crystal	space group	case	method	calculated largest energy gap near the Fermi level [eV]	calculated electronic gap between occupied and empty levels [eV]
LiSbTe2	P-3m1	neutral Te vacancy, 36-atom cell	HSE06@PBE	0.845	0.845